Computed values

When the reaction [C4H12NSi]* + Ru(C6H6)(chd) → [C4H12NSi]Ru(C6H6)* + chd (Ru(C6H6)(chd) = (benzene)(1,3-cyclohexadiene)ruthenium) at a full inhibitor layer of bis(dimethylamino)dimethylsilane (bound by SiMe2(NMe2)2 + H* → SiC4H12N* + C2H7N; 2.1 per nm²), less one molecule per cell, on amorphous SiO2 surface bearing 4.1 OH groups per nm² (at a gas pressure of 10 Pa, in a 1.45 nm² simulation cell) is calculated with transition-state theory on rev-vdW-DF2//r2SCAN+rVV10 (remark: not checked against measurements; a spectator ligand has slipped on or left its metal; an unconfirmed saddle; one patch of a glass that a learned potential made; the reference layer relaxed to a lower form; the slab has a lower form; with estimated vibrations), the log10 of the net turnover frequency in s⁻¹ at 150 °C, neglecting competing reactions is -25.1, the log10 of the net turnover frequency in s⁻¹ at 250 °C, neglecting competing reactions is -20.6 and the log10 of the net turnover frequency in s⁻¹ at 350 °C, neglecting competing reactions is -17.5.